Simulation summary

Within PBEsol, a substitutional fluorine impurity at the oxygen site (next to 2 Ge and 1 Pd) in a sheet of Pd2GeO6 (sublattice concentration 1/30) is found to have a ΔE_sub of -0.6 eV. A substitutional arsenic impurity at the tellurium site in Hg3Se2Te in Pmm2 (sublattice concentration 1/4) was studied in HSE06 (remark: doubtful: it includes the strain energy of another functional's geometry), where its ΔE_sub equals 1.3 eV. A substitutional arsenic impurity at the selenium site (site 1 of 2) in Cu2HgSnSSe3 in Cm (sublattice concentration 1/12) was studied in PET-MAD-S 1.6 (machine-learned potential), where its ΔE_sub equals 0.8 eV. A substitutional sulfur impurity at the carbon site (next to 1 Cr and 5 Mo) in molybdenum chromium carbide (Mo5CrC6) in Imm2 (sublattice concentration 1/12) was studied in PBEsol, where its ΔE_sub equals 0.0 eV.